We ran PBEsol+SOC on AgMo3 (Pm-3n, No. 223) and found that its density of states within about 0.2 eV of the Fermi energy is 0.753 states/eV per atom.